Computed values

| Compound | Symmetry | System | Method | Remark | Result |
|---|---|---|---|---|---|
| tetragonal spinel MnV2O4 | I41/amd, no. 141 | substitutional Cr impurity at the Mn site, 1 in every 4 substituted | HSE06 | not the ground state | cell spin magnetic moment 35 Bohr magnetons; largest on-site spin moment 4.538 Bohr magnetons |
| Te3 Ti2 | C2/m, no. 12 | (010)-oriented surface, 7.5 Å slab | HSE12s | - | EA 4.17 eV |
| Bi1 Co1 O3 | Pnma, no. 62 | (100)-oriented surface, 10.9 Å slab | LDA | doubtful: it includes the strain energy of another functional's geometry | surface energy per unit area 1.18 J m⁻² |
| tavorite LiCoSO4F | - | - | r2SCAN+rVV10 | - | largest on-site spin moment 2.664 Bohr magnetons |
| Au3 Mg2 Sn1 Sr3 | Amm2, no. 38 | (010)-oriented surface, 6.7 Å slab | HSE06 | doubtful | electron work function 2.69 eV |
| ordered Mg0.25Zn0.75Se0.25Te0.75 | Cm, no. 8 | - | HSE06 | - | calculated widest band gap in the vicinity of the Fermi level 1.998 eV; calculated highest occupied to lowest unoccupied eigenvalue gap 1.998 eV |
| zinc-blende GaP | F-43m | Se substituting for Ga, 12.5% Se | HSE06 | doubtful | cell spin magnetic moment 0.250 Bohr magnetons; largest on-site spin moment 0.023 Bohr magnetons |
| AgInHfS3 | Cmcm | - | r2SCAN | - | V/N 23.2 Å3/atom |